{"formula": "uraninite (uranium dioxide)", "xc": "r2SCAN+U", "bulk modulus B [GPa]": 204, "experiment": "bulk modulus = 210 GPa (fluorite, isothermal, powder diffraction)"}